Calculated properties

With ωB97M-V/SMD//B3LYP-D4, we obtain for the third intermediate in the aqueous cleavage of the Si-Si bond of Si(OH)3-SiH3 (a cluster model of silicon) by water (2 further explicit waters, in pure water, associative path; at this point: with the bond broken and a new group on the center) (remark: a structure keeps a stray imaginary mode) an IAO charge on the central Si atom of 1.97 e and an IAO charge on the leaving Si of -0.23 e.
With ωB97M-V/SMD//B3LYP-D4, we obtain for the third transition state of the Si-Ge cleavage reaction in the aqueous etching of SiGe by HF (modeled with the SiH2(OH)-Ge(GeH3)3 cluster) (3 further explicit waters, etchant at 1 mol/L, associative path; at this point: H transfer) an IAO charge on the central Si atom of 1.45 e and an IAO charge on the leaving Ge of -0.32 e.